Computed values

a-InGaZnO4 (cooling rate 270 K/ps), O atom (bonded to 1 In, 1 Ga and 1 Zn; 3.80 Å from the defect) at an O vacancy holding one H (charge +1; as H on metal; the missing O was bonded to 2 In, 1 Ga and 1 Zn; nearest metals In at 2.0 Å, Zn at 2.2 Å, In at 2.8 Å, Ga at 3.3 Å and Ga at 3.5 Å)
functional: HSE06 on r2SCAN geometries
remark: such values missed their lab check; a learned potential made the glass; includes a lasting rearrangement of the glass
electric quadrupole coupling constant C_Q of the O-17 nucleus: 3.56 MHz

amorphous indium gallium zinc oxide with an atomic ratio of In:Ga:Zn = 2:1:1, O atom (bonded to 1 Ga and 2 Zn; 3.65 Å from the defect) at interstitial H (charge -1; as H on metal; nearest metals Zn at 1.6 Å, Zn at 1.7 Å, In at 2.6 Å, Ga at 2.9 Å and Zn at 3.2 Å)
functional: LAK on r2SCAN geometries
remark: such values missed their lab check; a learned potential made the glass; usually not the lowest form at this charge; includes a lasting rearrangement of the glass
electric quadrupole coupling constant C_Q of the O-17 nucleus: 4.32 MHz

amorphous indium gallium zinc oxide with an atomic ratio of In:Ga:Zn = 2:2:1, O atom (bonded to 2 Ga and 1 Zn at 1.83 to 2.02 Å), quenched sample no. 1, free of defects
functional: HSE06 on r2SCAN geometries
remark: such values missed their lab check; a learned potential made the glass
electric quadrupole coupling constant C_Q of the O-17 nucleus: 4.75 MHz

amorphous indium gallium zinc oxide with an atomic ratio of In:Ga:Zn = 4:2:3, O atom (neighbours Zn at 2.00 Å (which has 5 O), In at 2.10 Å (5 O), In at 2.23 Å (5 O), In at 2.26 Å (6 O); 2.58 Å from the defect) at an O vacancy holding two H (charge 0; as two H on metals; the missing O was bonded to 3 In; nearest metals In at 2.0 Å, In at 2.2 Å, In at 2.3 Å, Ga at 3.0 Å and Zn at 3.1 Å)
functional: LAK on r2SCAN geometries
remark: such values missed their lab check; a learned potential made the glass; the sign means little, as η is near 1
electric quadrupole coupling constant C_Q of the O-17 nucleus: -1.55 MHz
electric field gradient asymmetry parameter: 0.94